Simulation summary

We ran r2SCAN+U+rVV10 on NaMnIn<sub>2</sub>Cl<sub>5</sub> (Cmc2<sub>1</sub>) and found that its effective electron mass in the a direction is 0.37 m_e and its m<sub>e</sub>*[001] is 0.61 m_e. We ran r2SCAN on NaZnP (P4/nmm) and found that its effective mass of electrons in the (001) plane is 0.19 m_e and its m<sub>e</sub>*[001] is 4.5 m_e.